Computed values

Within HSE06, the complex formed by In substituting for Zn and Cu substituting for Zn in zincite (ZnO) (charge +1, spin 1/2, about C1 symmetry, nucleus: Cu with 4 O at 1.91 to 2.14 Å, part of the defect and with the most spin) (remark: transition-metal guests' couplings missed their lab check; the orbital term is left out, and may be large) is found to have an axial hyperfine parameter b of copper-63 (A∥ = a_iso + 2b) of -287 MHz.